Calculated properties

Compound & Method & Work of separation [J/m²] & Shortest distance across [Å] & Interface dipole [eV] \\
\hline
rhombohedral GaF$_{3}$ (01$\bar{1}$2)/rhombohedral AlF$_{3}$ (01$\bar{1}$2) interface & r2SCAN+rVV10 & 2.17 & 1.81 & -0.422 \\